According to r2SCAN, 1T-palladium diselenide (started as octahedral (1T)) has a density of states within about 0.2 eV of the Fermi energy of 0.382 states/eV per atom and a mean magnitude of the group velocity on the Fermi surface of 5.447 10⁵ m/s. According to LDA, Ge2Mn3Pb (#191) (remark: without LO-TO splitting) has an ω_max(Γ) of 323 cm^-1. According to rev-vdW-DF2, Br2S2Zr (#12) has a formation energy of -1.43 eV per atom. At the r2SCAN level, BCaPb2Ru2 (#123) (on the lattice of CaRu2BGe2) shows a density of states within about 0.2 eV of the Fermi energy of 0.353 states/eV per atom. At the LDA level, AlBaFTe2 (#123) shows a formation energy of -1.62 eV per atom. At the r2SCAN level, Ca3In3MgSr (#166) (R-3m order with 25% unlike pairs) shows a density of states within about 0.4 eV of the Fermi energy of 0.492 states/eV per atom and an energy per atom referenced to the R3m-ordered phase with 50% unlike pairs of 0.705 meV/atom. At the PBEsol level, LiNi5P (#123) (+3% uniaxial strain along [110]) shows a net magnetization of 0.06 Bohr magnetons per atom. According to r2SCAN+rVV10, In2MgP2 (#194) has a mean atomic volume of 22.5 Å3/atom. At the HSE06+D3 level, C7H8N4S (P21) (-3% biaxial strain in the (001) plane) shows a computed smallest valence-to-conduction band gap at the same k-point of 3.839 eV. According to r2SCAN, BaGdIO6 (#149) has a mean atomic volume of 17.1 Å3/atom. At the MS-B86bl level, Cd2WVN4 (P-6m2) shows a net magnetization of 0.12 Bohr magnetons per atom. According to r2SCAN, VMoP2 (P63/mmc) (on the lattice of MnMoP2) has a bulk modulus K of 207 GPa. According to MGGAC, HfNiO6Sr2 (#123) (P4/mmm order with 33% unlike pairs) (remark: doubtful) has a net magnetization of 0.00 Bohr magnetons per atom. According to CAM-B3LYP, AlLu2O6Sc (#12) has a computed smallest valence-to-conduction band gap at the same k-point of 8.751 eV. At the N12 level, CoScSi2Zr (#12) shows a formation energy of -1.11 eV per atom. At the N12 level, Ag2Au3MgSc (#5) shows a formation energy of -0.29 eV per atom. According to r2SCAN, CaCdCu4O6 (#25) (+1% biaxial strain in the (001) plane, other dimensions held) has a reflectance R at λ = 589 nm of 19.39 %, a refractive index at 589 nm of 1.934, an extinction coefficient at 589 nm of 0.994, a refractive index at 193 nm of 1.800 and an extinction coefficient at 193 nm of 0.937. At the PBEsol+SOC level, AgCu2GaS4 (#31) shows a density of states within about 0.4 eV of the Fermi energy of 0.661 states/eV per atom. At the N12 level, Co2Ga2Ge (#164) shows a density of states within about 0.2 eV of the Fermi energy of 0.638 states/eV per atom. According to PET-MAD-S 1.6 (machine-learned potential), PtY2 (#62) (-2% biaxial strain in the (100) plane) has a mean atomic volume of 24.4 Å3/atom. At the r2SCAN level, N-niobium pentoxide (+2% biaxial strain in the (001) plane) shows a conduction-band effective mass of 0.85 mₑ. In experiments on Nb2O5 (α), the electron mass is 4 m_e (oxygen-deficient, n-type, Seebeck effect). According to r2SCAN, GeMo5 (#65) has a formation energy of 0.05 eV per atom. According to PET-OMAD-S (machine-learned potential), Ge3Si3N8 (P-6) has a mean atomic volume of 11.4 Å3/atom. According to PBEsol+SOC, IrNbSi (#189) (on the lattice of MoIrSi) has a density of states within about 0.2 eV of the Fermi energy of 0.881 states/eV per atom.